hydroxylated α-cristobalite SiO2(101) (single silanols, 4.9 OH/nm²), band of the Se-H stretch of SeH bonded to Hf (one mode per cell) at the reacting site after the step O-HfCl3* + H2Se → O-HfCl2(SeH)* + HCl (earlier: HfCl4 binds at O-H and loses Cl as HCl), simulation cell of 1.6 nm² by PBEsol (remark: not checked against measurements; the product may have lower forms) → IR band intensity per simulation cell (electric field along the surface normal) 2.3 km/mol